{"formula": "melt-quenched amorphous InGaZnO4 (quench rate 270 K/ps)", "case": "In atom (neighbours O at 2.02, 2.07, 2.09, 2.25, 2.31 and 2.52 Å; nearest metal Ga at 3.00 Å; 4.8 Å from the defect) at an O vacancy holding one H (charge 0; as H on metal; the missing O was bonded to 1 In, 1 Ga and 2 Zn; nearest metals Ga at 1.9 Å, Zn at 2.4 Å, Zn at 2.5 Å, In at 2.9 Å and Ga at 3.4 Å)", "xc": "r2SCAN", "remark": "a learned potential made the glass; this form is never the stable one in HSE06", "net s spin on the atom (in its PAW sphere) [electrons]": -0.001, "net p spin on the atom (in its PAW sphere) [electrons]": -0.002, "net d spin on the atom (in its PAW sphere) [electrons]": 0.000}